Within r2SCAN, Sr2PdIn3 (P63/mmc) is found to have an interband ε2 (0.5 eV) of 71, an interband ε2 (0.75 eV) of 32, an interband ε2 (1 eV) of 33, an interband ε2 (1.25 eV) of 33, an interband ε2 (1.5 eV) of 23 and an interband ε2 (2 eV) of 11.
Within r2SCAN + SOC, Li2BaAs2 (I4/mmm) is found to have a valence spin splitting of 0.00 meV, a valence spin splitting coefficient α of 0.00 eV Å, a conduction spin splitting of 0.00 meV and a conduction spin splitting coefficient α of 0.00 eV Å.
YHfTiIr2 (I-4m2) was studied in r2SCAN, where its electrons per atom (filled shells, Ir 5d) equals 8.0 and its band centre from the Fermi level (filled shells, Ir 5d) equals -3.25 eV.
SrPdBN (P4/nmm) was studied in r2SCAN, where its interband ε2 (0.5 eV) equals 18, its interband ε2 (0.75 eV) equals 42, its interband ε2 (1 eV) equals 11, its interband ε2 (1.25 eV) equals 6.2, its interband ε2 (1.5 eV) equals 5.1 and its interband ε2 (2 eV) equals 5.9.
Within r2SCAN, BaSr4Nb5O15 (P4/mmm) is found to have a daylight through a 10 nm film of 97 %, a width of hyperbolic range of 0.00 eV and a mean interband ε2 from 800 to 2500 nm of 0.24.
ScPtGa4 (Cmcm) was studied in r2SCAN, where its mean Bader charge (Sc) equals 1.56 e, its mean Bader charge (Pt) equals -1.64 e and its mean Bader charge (Ga) equals 0.02 e.
Within r2SCAN+U, FeTa2O6 (ferrous tantalate) (P2) is found to have a net magnetic moment of 0.00 μB/atom.
Within r2SCAN, HfNbSi2As2 (P4mm) is found to have a mean Bader charge (Hf) of 1.63 e, a mean Bader charge (Nb) of 1.20 e, a mean Bader charge (Si) of -0.51 e and a mean Bader charge (As) of -0.90 e.
Mg2RhAu (P4/mmm) was studied in r2SCAN, where its bulk modulus equals 114 GPa.
VAsO4 (Pnna) was studied in r2SCAN, where its quadrupole coupling size (As) equals 195 MHz and its highest NQR line (As) equals 105 MHz.
C4H8CaO10P2 (P2/c) was studied in r2SCAN+rVV10, where its mean Bader basin volume (Ca) equals 11.8 Å³, its mean Bader basin volume (H) equals 3.6 Å³, its mean Bader basin volume (C) equals 7.8 Å³, its mean Bader basin volume (P) equals 3.4 Å³ and its mean Bader basin volume (O) equals 16.5 Å³.
Within r2SCAN, La2AuAl6Ge4 (R-3m) is found to have a reflectance (450 nm) of 48 %, a reflectance (550 nm) of 46 %, a reflectance (633 nm) of 47 % and a reflectance (650 nm) of 48 %.